| Formula | Space group | Functional | Remark | Result |
|---|---|---|---|---|
| hexagonal SnFe₃Hf₂ | P6₃/mmc | DFT-r2SCAN | - | average Bader charge of Hf 1.30 e; average Bader charge of Fe -0.58 e; average Bader charge of Sn -0.86 e |
| tetragonal Zn₉AuRu₂ | P4/mmm | DFT-r2SCAN | - | K_0 139 GPa |
| trigonal RuAgTeO₆ | P3̄1c | DFT-r2SCAN | - | main component V_zz of the EFG tensor at Ag 0.58 ×10²¹ V/m²; η_Q(Ag) 0.59; main component V_zz of the EFG tensor at Ru 3.60 ×10²¹ V/m²; η_Q(Ru) 0.07; size of the Ru NMR quadrupolar coupling C_Q 40.1 MHz; highest-frequency Ru NQR line 12.0 MHz |
| monoclinic FeZr₂As | P2₁/m | DFT-r2SCAN | - | total magnetic moment per atom 0.00 μ_B/atom |
| Au3Bi5Sb | P31m | r²SCAN+rVV10 | - | average volume per atom 27.4 Å³ per atom |
| orthorhombic Pd₁₄CrAs | Amm2 | DFT-r2SCAN | - | total magnetic moment per atom 0.15 μ_B/atom |
| tetragonal Al₄NiCa₂Ge₂ | I4/mmm | DFT-r2SCAN | - | highest-frequency Ge NQR line 0.519 MHz |
| triclinic C₄H₁₀BaN₈O₆ | P1̄ | r²SCAN+rVV10 | - | enthalpy of formation -0.62 eV/atom |
| monoclinic AlIrZr₂ | P2₁/m | DFT-r2SCAN | - | Zr 4d PDOS at E_F (states/eV/Zr atom) 0.92; Ir 5d PDOS at E_F (states/eV/Ir atom) 0.37; Al 3p PDOS at E_F (states/eV/Al atom) 0.43 |
| ScZrIn2 | P4/mmm | DFT-r2SCAN | - | imaginary part of the interband dielectric function at 0.5 eV 33; imaginary part of the interband dielectric function at 0.75 eV 28; imaginary part of the interband dielectric function at 1 eV 16; imaginary part of the interband dielectric function at 1.25 eV 15; imaginary part of the interband dielectric function at 1.5 eV 16; imaginary part of the interband dielectric function at 2 eV 17 |
| YRhGa4Al | P4/mmm | DFT-r2SCAN | metallic, and in good metals electrons carry most of the heat | ratio of bulk to shear moduli (K/G) 1.71; P-wave velocity V_P 5.15 km/s; transverse wave speed c_T 2.95 km/s; mean sound speed 3.28 km/s; Debye temperature 373 K; minimum lattice thermal conductivity κ_min 0.90 W/m-K |
| MgMnInO4 | P4122 | r²SCAN+U | - | average Bader charge of Mg 1.75 e; average Bader charge of Mn 1.84 e; average Bader charge of In 1.86 e; average Bader charge of O -1.36 e |